Calculations on a complex of an yttrium-for-hafnium substitution and the oxygen vacancy (YHf–VO) in monoclinic HfO2 (O site surrounded by 3 Hf atoms averaging 2.08 Å away, m_tot(q = +1) = 0 μB, m_tot(q = 0) = 1 μB, q = 0 not in its ground-state configuration) with DD-r2SCAN (remark: the host also self-traps holes; such values missed their lab check) yield a classical (Franck-Condon) emission energy for radiative hole capture at charge 0 of 2.99 eV and a vertical optical ionization energy, hole to the valence band, initial charge state +1 of 5.69 eV.

Calculations on V-for-Ta substitution in amorphous Ta50Si20N30 (arithmetic mean over sites) with r²SCAN (remark: a learned potential made the glass) yield a Bader effective charge of V, positive for electron loss of 1.06 e, a Bader volume of V of 10.9 Å3, a μ(V) of 0.7 Bohr magnetons and a NN distance around V of 2.01 Å.

With PBE0-D3(BJ) on r2SCAN+rVV10 geometries, we obtain for the reaction As-Se + HF → As-F + H-Se of one molecule with one As-Se bond in a-As2Se3 (minimum over the sampled bonds of this type) (remark: barely checked against measurements; a learned potential made the glass; probably about 0.2 eV too low, to judge by coupled cluster on molecules) a reaction barrier measured from the free molecule and the empty glass of 0.68 eV.

Calculations on a germanium-for-silicon substitution (GeSi) in alpha-Si3N4 (space group P31c) (6c Wyckoff site, 4 N neighbors at an average of 1.74 Å, chemical potentials referenced to the elemental phases (Δμi = 0)) with HSE06 (remark: not checked against measurements) yield a ΔEf(q = -4) with the Fermi energy at the VBM of 24.48 eV.

With HSE06, we obtain for oxygen vacancy (V_O) close to the interface between amorphous La2O3 and amorphous SiO2 (a-La2O3 side, 2.4 Å from interface 1, site with 3 La nearest neighbors) (remark: one site in one model; the glass itself may hold the carrier; this method missed its lab check) a (+1/0) charge transition level above the VBM of amorphous La2O3 of 3.87 eV, an EC − Et (+1/0, a-La2O3) of 0.85 eV, a (+1/0) charge transition level above the VBM of amorphous SiO2 of 5.97 eV, an EC − Et (+1/0, a-SiO2) of 1.50 eV, a (0/-1) charge transition level above the VBM of amorphous La2O3 of 4.32 eV and an EC − Et (0/-1, a-La2O3) of 0.40 eV.

Calculations on an O atom (bonded to 3 In at 2.05 to 2.14 Å) in amorphous In-Ga-Zn oxide (In:Ga:Zn = 2:1:3) (defect-free, quenched sample 7) with r2SCAN with semicore states (remark: such values missed their lab check; a learned potential made the glass) yield a NQCC C_Q for ¹⁷O of 3.49 MHz.

With ωB97M-V//ωB97X-D3(BJ), we obtain for the gas-phase proton-transfer reaction SnCl2 + CH3SH → Sn(CH3S)Cl + HCl (remark: this method missed its lab check on activation energies; the saddle lies below the separated products) a H(TS) − H(separated reactants) at 298 K on the singlet (S = 0) surface of 14.5 kJ mol⁻¹.

Calculations on an O atom (bonded to 1 In and 3 Zn; 2.78 Å from the defect) at interstitial H (charge -1; as H on metal; nearest metals Zn at 1.7 Å, In at 1.9 Å, Zn at 2.8 Å, Zn at 3.0 Å and Zn at 3.4 Å) in a-In-Zn-O (cation ratio In:Zn = 2:1) with r²SCAN (remark: such values missed their lab check; a learned potential made the glass; usually not the lowest form at this charge; includes a lasting rearrangement of the glass; the sign means little, as η is near 1) yield a NQCC C_Q for ¹⁷O of 1.82 MHz and an EFG asymmetry parameter η of 0.95.

Calculations on an isolated Re adatom on Pt(111) with transition-state theory on r2SCAN+rVV10 (remark: this method missed its lab check on barriers; the program warned about an electronic state; the prefactor is assumed, and may be tenfold off) yield a kex per path, adatom ↔ surface atom (T = 25 °C) of 0.034 s⁻¹, a kex per path, adatom ↔ surface atom (T = 100 °C) of 24 s⁻¹, a kex per path, adatom ↔ surface atom (T = 250 °C) of 43000 s⁻¹ and a kex per path, adatom ↔ surface atom (T = 400 °C) of 2.8e+06 s⁻¹.

Calculations on Al substituting for Mo at the coincidence interface of tetragonal MoSi2(110) with N-terminated TiN(111) (one solute atom per 0.71 nm², matched at 4:9 surface cells, rotated by 0.1°, TiN strained by 0.9% and 0.6%) with r²SCAN (remark: not checked against measurements; an idealized interface, with no sites tried inside the TiN; the solute relaxes over 1 Å off that site) yield an E_seg at the most stable segregation site, relative to a substitutional site in bulk MoSi2 (negative if bound) of -4.31 eV.

With binary-encounter-Bethe (BEB) theory on Hartree-Fock orbitals with an ωB97M-V threshold, we obtain for gaseous NiF(dmap) (name: (1-dimethylamino-2-propoxo)fluoronickel) (remark: not checked against measurements; its ionization threshold is unsure) an electron collisional ionisation rate coefficient in a Maxwellian plasma with kT_e = 2 eV of 2.1e-16 m³/s and an electron collisional ionisation rate coefficient in a Maxwellian plasma with kT_e = 3 eV of 2e-15 m³/s.

Calculations on SiGe (F-43m) with Mg on 3.12% of the Ge sites (7.3×10²⁰ cm⁻³) (ordered alloy, periodic array of neutral dopants, at the undoped r2SCAN lattice, no spin-orbit coupling) with HSE06 on r2SCAN geometries (remark: not checked against measurements) yield a calculated forbidden energy gap of the dopant-free host of 1.091 eV.

With r2SCAN ΔSCF on r2SCAN+rVV10 geometries, we obtain for an N atom (in a molecule with no bond to the surface; bonded to 2 C and Si; accepting an H bond from O; one of 3 alike) of intact adsorbed SiH(NMe2)3 on hydroxylated α-Al2O3(0001) slab carrying 15.3 bridging OH groups per square nanometer of surface (surface coverage 0.73 nm⁻²) (remark: its lab check passed, but had no case like this) an EB(N 1s) (adsorbate-free surface E_vac = 0, calibrated to one experimental line) of 402.78 eV.

Calculations on a C atom (bonded to 3 H and N; one of 4 alike) of intact adsorbed Hf(NEtMe)4 on clean, distorted cubic TaN(100) surface (surface coverage 0.65 nm⁻²) with PBEsol ΔSCF on r2SCAN+rVV10 geometries (remark: its lab check passed, but had no case like this; the thin slab distorts; the surface is metastable, as it has a lower form; the slab is probably too thin, so it may be 0.4 eV off; the hole is probably overscreened in this small cell) yield an EB(C 1s) (EF = 0, calibrated to one experimental line) of 286.05 eV.

With DD-r2SCAN, we obtain for an arsenic-for-zirconium substitution (AsZr) in monoclinic ZrO2 (N↑ − N↓ equivalent to 1 μB at q = -2 and 0 μB at q = -3) (remark: one charge is never the lowest (negative U); the same atoms are lower as another defect; a lower electronic state was found; such barriers missed their lab check, and real ones can be far lower) a classical barrier for electron capture at charge state -2 (configuration-coordinate diagram) of 0.06 eV and a Marcus-theory energy barrier to electron capture, initial charge -2 of 0.05 eV.

Calculations on a titanium-for-hafnium substitution (TiHf) in hafnon (HfSiO4) (charge -1, spin 1/2, about D2d symmetry, nucleus: O with 1 Si at 1.62 Å and 2 Hf at 2.12 to 2.25 Å, 4.05 Å from the atom with the most spin, mean of 8 alike) with HSE06 yield a smallest-magnitude principal value of the ¹⁷O hyperfine tensor of -0.02 MHz, an intermediate-magnitude principal value of the ¹⁷O hyperfine tensor of -0.03 MHz, a largest-magnitude principal value of the ¹⁷O hyperfine tensor of -0.60 MHz and an A_iso^core(¹⁷O) of 0.02 MHz.

Calculations on an O atom (bonded to 3 Ga; 3.31 Å from the defect) at interstitial H (charge -1; as H on metal; nearest metals Ga at 1.5 Å, In at 2.7 Å, Ga at 2.8 Å, Ga at 3.5 Å and Ga at 3.6 Å) in a-In-Ga-O (cation ratio In:Ga = 1:2) with r²SCAN (remark: such values missed their lab check; a learned potential made the glass; usually not the lowest form at this charge; includes a lasting rearrangement of the glass) yield a NQCC C_Q for ¹⁷O of 4.96 MHz and an EFG asymmetry parameter η of 0.79.

Calculations on the reaction Rh(cyclo[C(CH2)CHCHCHCH])(chd)* → Rh(chd)* + cyclo[C(CH2)CHCHCHCH]* on Rh(100) (chd: 1,3-cyclohexadiene) with harmonic transition-state theory on optB88-vdW//rev-vdW-DF2 (remark: the same calculation in rev-vdW-DF2 missed its lab check on barriers) yield a log10 of the reverse rate constant in s⁻¹ at 300 °C, per site at unit coverages of 9.5.

With r2SCAN ΔSCF on r2SCAN+rVV10 geometries, we obtain for a Si atom (in C3H9Si; bonded to 3 C, and to F of the surface) of reacted SiMe3Cl (split into C3H9FSi (with F from the slab, with no bond to the surface) and Cl (on Ga)) on GaN(10-10), with one F on each top Ga and one H on each top N (surface coverage 1.01 nm⁻²) (remark: its lab check passed, but had no case like this; other products may be lower) an EB(Si 2p3/2) (adsorbate-free surface E_vac = 0, calibrated to one experimental line) of 107.00 eV.

With RPBE on r2SCAN+rVV10 geometries, we obtain for a shorted metal-ferroelectric-metal structure of Pca2_1 Hf0.5Zr0.5O2(001) with Ta-terminated TaN(111) as top and bottom electrodes (8 cation planes thick, ordered alloy, rock-salt TaN strained to fit the film, abrupt single-domain model, polarization counted from cubic fluorite, with 1/2 O removed and 1/2 N added for each outermost cation at its top interface, polarized away from the top interface) (remark: the same calculation in HSE06 missed its lab check; an electrode reconstructed) a φBn at the interface where P points from the electrode into the film of 1.21 eV, an n-type Schottky barrier with polarisation pointing towards the interface of 1.66 eV, an EF − EV at the interface that the polarisation points away from of 2.96 eV and a Φp (P pointing toward the interface) of 2.50 eV.

Calculations on N on O's site in rhombohedral LaAlO3 (space group R-3c) (net spin 0 μB at charge +3 and 1 μB at charge +2, in a metastable form at charge +2) with HSE06 (remark: it has rearranged away from the named sites; one charge is never the lowest (negative U); such values missed their lab check) yield a Franck–Condon shift dFC in charge state +3, from the geometry of charge state +2 of 1.38 eV, a S (q = +3, from the q = +2 geometry) of 41, an effective vibrational quantum ħΩ at charge +3 along the generalized coordinate Q between charge states +3 and +2 of 28 meV, an effective vibrational quantum ħΩ at charge +2 along the generalized coordinate Q between charge states +3 and +2 of 29 meV and a PL band width W(0 K) for hole capture by the +2 state of 0.55 eV.

Calculations on one NH3 molecule in amorphous Si40O70 cell representing SiOₓ at x = 1.75 (at one cell's bottleneck, in a ring of 7 Si and 6 O atoms, centred 2.39 Å from the nearest atom of the undisturbed glass, closest contact H to O 2.02 Å) with transition-state theory on r2SCAN+rVV10 (remark: not checked against measurements; the glass is a bond-switching model; may hold only below about 10^3 Pa; uncertain by an order of magnitude or more; a real film may be far more permeable) yield a log10 P at 25 °C for that cell (dilute-gas permeability P in mol/(m·s·Pa)) of -21.7.

With PBEsol on r2SCAN+rVV10 geometries, we obtain for perovskite BaZrO3 with Ba partly replaced by 1 Bi and 1 K in 8 formula units (lowest-energy ordering sampled, stress-free Pm structure, pseudocubic axes labeled so that a ≤ b ≤ c) (remark: this method missed its lab check) a high-frequency dielectric constant along a of 5.03, an ε∞ along b of 4.94 and an ε^∞_cc of 4.95.

Calculations on Al(C2H5)3* → Al(C2H5)2* + C2H5* over CoAl(110) terminated by Al and Co, C2H5 precoverage 4.4 nm⁻² (cell cross-section 0.91 nm^2) with r2SCAN+rVV10//rev-vdW-DF2 (remark: the same calculation in rev-vdW-DF2 missed its lab check on clean surfaces' barriers; an adsorbed state may be short-lived; it may split as it lands; the layer rearranges into a higher form than its reference, and a lower one may exist; getting through the layer probably has a higher barrier; the slab's lower magnetic state isn't used) yield an ETS − EIS, with the adsorbed reactant as initial state of 0.48 eV.